ordered Nb0.5Ta0.5Si [#123], on the lattice of HfTaSi2 | GGA-PBEsol | elastic Debye temperature 353.3 K
magnesium copper oxide (MgCuO2) [#156] | r²SCAN+rVV10 | density of states within about 0.2 eV of the Fermi level 0.428 states/eV per atom | spin polarisation near the Fermi level -73.47 % | largest spin moment on one atom 0.601 μB
Ga6AlP2As5 [#8], -1% uniaxial strain along [100] | HSE06@PBE (remark: doubtful: the k-mesh, or the interpolation on it, may be too coarse) | calculated smallest direct gap 1.463 eV
strontium ruthenium tin oxide (Sr2RuSnO6) [#87] | GGA-PBEsol | lattice constant a 5.580 Å | lattice constant c 8.107 Å | density 6.461 g/cm³ | mean distance to the nearest neighbour 2.105 Å | shortest distance from O to its first shell of neighbours 1.981 Å | longest distance from O to its first shell of neighbours 2.072 Å
Co-Pt-Cu-Al compound CoPtCu2Al8 [#21] | GGA-PBE | formation energy -0.4 eV per atom
manganese(II) telluride [#194], +3.6% biaxial strain in the (0001) plane | PBEsol+SOC (remark: doubtful) | density of states within about 0.2 eV of the Fermi level 0.430 states/eV per atom
WGeSi [#107] | GGA-PBEsol | elastic constant C13 106.6 GPa | elastic constant C33 459.3 GPa | elastic constant C44 179.0 GPa
BaCaTi2O6 [I-42m] | rigid-ion Morse (force field) (remark: doubtful) | bulk modulus 168 GPa